Computed values

LuO6SbSn [P312] was studied in r2SCAN meta-GGA, where its rigidity modulus equals 83 GPa and its Young's modulus equals 214 GPa.
Co13Pt3 [P-6m2] was studied in DFT (PBEsol), where its mean atomic volume equals 11.4 Å^3/atom.
Within HSE06 hybrid DFT, AlGd3O6 [Cmc2_1] (remark: without scattering by spins) is found to have a HSE06 lattice thermal conductivity in the a direction at 300 K from the phonon BTE of 3.93 W/m·K, a κ_lat along the b axis at 300 K from the phonon Boltzmann equation in HSE06 of 2.96 W/m·K, a lattice thermal conductivity along the c axis at 300 K (BTE, HSE06) of 5.30 W/m·K, a mean phonon thermal conductivity κph at 300 K for isotopically pure material (Boltzmann transport, HSE06) of 4.08 W/m·K and a κph at 300 K along the most thermally conductive direction, from the BTE at the HSE06 level of 5.30 W/m·K.
Within r2SCAN+U, La2NiO6Zr [P2_1/c] (remark: without scattering by spins) is found to have a κph,a (300 K, r2SCAN+U BTE) of 3.96 W/m·K, a b-axis lattice thermal conductivity κl at T = 300 K from Boltzmann transport theory at the r²SCAN+U level of 3.14 W/m·K, a phonon thermal conductivity in the c direction at 300 K from the BTE with r2SCAN+U force constants of 3.74 W/m·K, a lattice thermal conductivity along the most conductive direction at 300 K (BTE, r2SCAN+U) of 3.99 W/m·K and an average lattice thermal conductivity of the isotopically pure crystal at 300 K (BTE, r2SCAN+U) of 3.62 W/m·K.